DFT results

- Pd₂ScSi (#62): r2SCAN small-sphere absorption in water over the 400–700 nm range 15 μm²/μm³, small-sphere absorption in water over the 700–1350 nm range 5.1 μm²/μm³
- LaSr₇ (#225): r2SCAN small-sphere absorption in water over the 400–700 nm range 61 μm²/μm³, small-sphere absorption in water over the 700–1350 nm range 9.0 μm²/μm³
- Ba2Pd2Pt (Immm): r2SCAN small-sphere absorption in water over the 400–700 nm range 14 μm²/μm³, small-sphere absorption in water over the 700–1350 nm range 5.6 μm²/μm³
- C₄RuSc₃ (#71): r2SCAN small-sphere absorption in water over the 400–700 nm range 13 μm²/μm³, small-sphere absorption in water over the 700–1350 nm range 4.0 μm²/μm³
- Y4ScIn5 (P4/mmm): r2SCAN small-sphere absorption in water over the 400–700 nm range 15 μm²/μm³, small-sphere absorption in water over the 700–1350 nm range 4.1 μm²/μm³
- GaMg₂Zn (#11): r2SCAN small-sphere absorption in water over the 400–700 nm range 7.3 μm²/μm³, small-sphere absorption in water over the 700–1350 nm range 3.3 μm²/μm³
- ordered Hf₀.₅Zr₀.₅Rh₂Zn (#123): r2SCAN small-sphere absorption in water over the 400–700 nm range 15 μm²/μm³, small-sphere absorption in water over the 700–1350 nm range 4.3 μm²/μm³
- Nb3Ir (Pm-3n): r2SCAN small-sphere absorption in water over the 400–700 nm range 9.2 μm²/μm³, small-sphere absorption in water over the 700–1350 nm range 2.9 μm²/μm³
- Ga₆Pd₇Zr₄ (#229): r2SCAN small-sphere absorption in water over the 400–700 nm range 15 μm²/μm³, small-sphere absorption in water over the 700–1350 nm range 6.2 μm²/μm³
- Ba2Mg4Sn3Bi (P-4m2): r2SCAN small-sphere absorption in water over the 400–700 nm range 11 μm²/μm³, small-sphere absorption in water over the 700–1350 nm range 7.8 μm²/μm³
- B₆Ca₃Rh₈ (#69): r2SCAN small-sphere absorption in water over the 400–700 nm range 17 μm²/μm³, small-sphere absorption in water over the 700–1350 nm range 5.8 μm²/μm³
- P₂TiW (#44): r2SCAN small-sphere absorption in water over the 400–700 nm range 11 μm²/μm³, small-sphere absorption in water over the 700–1350 nm range 3.8 μm²/μm³